* orthorhombic Ir3Ru5 in Pmm2, #25: r²SCAN CIELAB lightness L* 86, CIE 1976 a* coordinate -1, yellowness (b*) -2, metric chroma C*ab 2
* rhombohedral PdNi3Mg4 in R-3m, #166: r²SCAN CIELAB lightness L* 79, CIE 1976 a* coordinate 5, yellowness (b*) 4, metric chroma C*ab 6
* YAu8Al4 in I4/mmm: r²SCAN CIELAB lightness L* 85, CIE 1976 a* coordinate -1, yellowness (b*) 5, metric chroma C*ab 5
* Ni3O4 in Fd-3m: r2SCAN+U CIELAB lightness L* 62, CIE 1976 a* coordinate 0.00, yellowness (b*) 14, metric chroma C*ab 14